Crystal & Symmetry & System & Method & Remark & Result \\
\hline
Si(110) covered with hydrogen except at the reacting site & - & band of the wag of SiH2 bonded to Cl and Si (one mode per cell) at the reacting site before the step SiH2Cl* → SiH* + HCl(g) (at two bonded surface atoms (Si-SiH2Cl and Si-H)), 1.3 nm² supercell & rev-vdW-DF2 & - & harmonic wavenumber 775 cm⁻¹ \\
SiO2(101) (α-cristobalite, 4.9 single silanols/nm²) & - & band of the bend of CH bonded to two C and Hf (the 5th highest in wavenumber of 5 such; 2 modes per cell) at the reacting site after the step O-H* + Hf(MeCp)2Me(OMe) → O-Hf(MeCp)2(OMe)* + CH4, 1.6 nm² supercell & rev-vdW-DF2 & such values missed their lab check in r2SCAN+rVV10; the product may have lower forms & intensity-weighted mean harmonic frequency 784 cm⁻¹ \\
β-Si3N4(0001) with 6.0 NH2/nm² and 6.0 NH/nm² & - & band of the bend of NH bonded to two Si (one mode per cell) at the reacting site after the step N-H* + Hf(OMe)4 → N-Hf(OMe)3* + MeOH, 1.5 nm² supercell & r2SCAN+rVV10 & such values missed their lab check in r2SCAN+rVV10; the product may have lower forms & harmonic wavenumber 1163 cm⁻¹; harmonic vibrational frequency upon H-to-D isotopic substitution 1002 cm⁻¹ \\
OH-terminated α-Al2O3(0001) with 15.3 bridging OH nm⁻² & - & loss peak (mostly the O-H stretch of OH bonded to two Al; the higher in wavenumber of 2 such) in the infrared difference spectrum (after less before, reacting groups only, field normal to the surface, 20 cm-1 line width) of the step O-H* + HfI4 → O-HfI3* + HI, 1.4 nm² supercell & r2SCAN+rVV10 & such values missed their lab check in r2SCAN+rVV10; the product may have lower forms & harmonic wavenumber 3865 cm⁻¹ \\
diamond-cubic Ge & Fd-3m & interstitial H next to interstitial O, at the measured lattice, charge +1, C2 symmetry, local vibrational mode: the 5th highest of 5 & r²SCAN & - & harmonic wavenumber 304 cm⁻¹ \\
bixbyite In2O3 & Ia-3 & N on O's site next to Si on In's site, charge 0, C1 symmetry, local vibrational mode: the 2nd highest of 7 found about its light atoms, mainly a stretch of O-Si & HSE06 at r2SCAN's lattice & its lab check passed, but had no case like this; the structure may be metastable in r2SCAN & harmonic wavenumber 742 cm⁻¹ \\
monoclinic HfO2 & P21/c & N on O's site next to interstitial H, charge 0, at a 3-fold site of O, C1 symmetry, local vibrational mode: the 2nd highest of 2, a bend or wag of H across its bond to N & RPBE at r2SCAN's lattice & - & harmonic wavenumber 875 cm⁻¹ \\